{"formula": "F in-diffusion at Si/Ti-terminated Ti₅Si₃(0001)", "case": "the most weakly bound atom of an adsorbed layer of 10.4 F atoms/nm² (5 per cell), with the others left on the surface, from its most stable site on the surface to that up to 2.15 Å deep", "xc": "rev-vdW-DF2", "remark": "not checked against measurements; metastable, as a structure with one of the layer's atoms under the surface lies lower", "overall activation barrier Ea (not ZPE-corrected) [eV]": 1.11, "zero-point energy correction to the barrier [eV]": -0.02, "kinetic prefactor (300 °C) [s⁻¹]": 4.3e+12}
{"formula": "fluorine-passivated α-Al₂O₃(0001) with 15.3 fluorine atoms per nm²", "case": "ligand transfer F* + SnCl4 → Cl* + SnFCl3, which hands Cl to a top Al atom (originally bonded to 3 O and 3 F), 1.37 nm² cell", "xc": "HSE06-D3(BJ)//r2SCAN+rVV10", "remark": "r2SCAN+rVV10 missed its lab check on barriers; a lower path may exist; a surface atom is also pulled from its site; the product has a lower form", "overall energy barrier, desorption included (largest energy rise from any state to any later state) [eV]": 3.64}
{"formula": "F in-diffusion at Co/Si-terminated CoSi₂(110)", "case": "1.2 F atoms/nm², from its most stable site on the surface to that up to 2.15 Å deep", "xc": "rev-vdW-DF2", "remark": "not checked against measurements", "overall activation barrier Ea (not ZPE-corrected) [eV]": 4.21, "zero-point energy correction to the barrier [eV]": 0, "kinetic prefactor (300 °C) [s⁻¹]": 1.5e+12}
{"formula": "α-cristobalite SiO₂(101) surface with 4.9 Si-CH₃ groups per nm²", "case": "etch step (*O)3Si(CH3) + HF(g) + H2O(g) → (*O)2SiF(CH3) + *OH + H2O(g) (HF breaking the Si-O back bond, with H2O as the proton's relay), 1.63 nm² cell", "xc": "r2SCAN+rVV10", "remark": "this method missed its lab check on barriers; a better way to the gas may need less", "overall activation energy (maximum energy rise from any state to any later state, desorption included) [eV]": 1.47}